First-principles data

formula & space group & theory & lowest optical phonon at the zone centre (negative if imaginary) [cm⁻¹] \\
\hline
Zr4PtIn3 & P4/mmm & HSE06 hybrid DFT & 51.32 \\
BeCs$_{2}$Si & Cmcm & PET-OMat-S (machine-learned potential) & 32.67 \\
Fe$_{2}$CrSi$_{3}$ & Cmmm & DFT (PBEsol) & 180.6 \\
BeRbAs & P6$_{3}$/mmc & PET-OMAD-S (machine-learned potential) & 64.19 \\